| formula | space group | case | theory | result | observed |
|---|---|---|---|---|---|
| Ru₂SrO₄ | P4/mmm | - | r2SCAN | largest atomic moment 1.01 μB; magnetisation 0.00 T; size of the spin polarisation at Fermi level 0.00 %; lead of parallel spins over the best other order -53 meV per magnetic atom | - |
| Heusler SnHgBa₂ | - | (321) face | r²SCAN+rVV10 | surface energy 0.6 J/m2 | - |
| NaSbO3 | Fd-3m | - | DD-RSH-CAM with spin-orbit coupling | computed band gap 5.7 eV | NaSbO3 (ilmenite, R-3): band gap 3.6 eV |
| α-germanium monotelluride | R3m | - | r²SCAN+rVV10 | magnetic moment 0.0 μB/atom | - |
| Pd₃TiSi₃ | P2₁/m | spin-restricted | r2SCAN | volume 15 Å³/atom | - |
| CoInSn2 | P21/m | - | r2SCAN | density 7.89 g/cm³; energy above competing phases 54 meV/atom; cohesive energy 3.36 eV/atom; states at Fermi level 0.37 per eV per atom | - |
| Mo₆CoTe₆ | C2/m | - | r²SCAN+rVV10 | shear modulus 16 GPa; Young's modulus 43 GPa | - |
| Al₆Cu₅LiTe₁₂ | C2 | - | HSE06, with r²SCAN's spin-orbit correction | computed band gap in the cell 2.18 eV | - |
| AgOF | P-1 | (001) surface | r2SCAN | surface energy 0.1 J/m2 | - |
| Ir₆Hf₂B | Fm3̄m | - | r2SCAN | computed band gap 0.0 eV | - |
| suolunite (Ca2Si2O5(OH)2·H2O) | Fdd2 | - | diffusion Monte Carlo on cohesion (with LDA's fixed nodes, against r²SCAN) | correction by diffusion Monte Carlo to the cohesive energy -0.03 eV per atom | - |
| Co₂Cu₃Sr₂N₃ | Cmcm | - | r2SCAN | formation energy -0.2 eV/atom | - |